P segregated at the Σ5 (310)[001] symmetric tilt grain boundary in fcc Cu (solute coverage of one atom per 0.81 nm²) was studied in DFT (r2SCAN) (remark: only its sign was checked against measurements), where its effect of solute on work of separation, per solute atom, Rice-Wang (positive = cohesion-enhancing, negative = embrittling), ground-state solute site on either fracture surface equals -0.87 eV and its change in work of separation per unit area (solute at its most stable site on either fracture surface) equals -0.17 J/m2.
Cl at the (10-11)[1-210] symmetric tilt grain boundary in hcp Ru (one solute atom per 0.66 nm²) was studied in RPBE (remark: only its sign in r2SCAN was checked against measurements), where its Δ(2γ_int) per solute atom in the Rice-Wang model, solute in the as-cleaved position (negative = embrittling) equals -4.60 eV.
Co at the Cu(111)/TaN(0001) coincidence interface with Ta-terminated WC-type TaN (areal solute density 1/0.66 nm⁻², commensurate 4:3 surface cells, θ = 30°, ε(TaN) = -0.6%, -0.6%) was studied in DFT (PBEsol) (remark: the same calculation in r2SCAN missed its lab check; an idealized interface, with no sites tried inside the TaN; the conductor would break within itself first), where its change in Griffith work of interfacial separation per solute atom (Rice-Wang, negative if embrittling), solute on the TaN fracture surface equals 0.17 eV.
interfacial Mn at coincident Cu(111)/w-AlN(0001) (Al-terminated) (areal solute density 1/0.72 nm⁻², commensurate 13:9 surface cells, θ = 13.9°, ε(AlN) = -2.2%, -2.2%) was studied in RPBE (remark: the same calculation in r2SCAN missed its lab check; an idealized interface, with no sites tried inside the AlN; the host has moments that may be an artifact; the conductor would break within itself first; includes a transfer of charge that parted faces wouldn't have), where its change in Griffith work of interfacial separation per solute atom (Rice-Wang, negative if embrittling), solute on the AlN fracture surface equals 0.36 eV.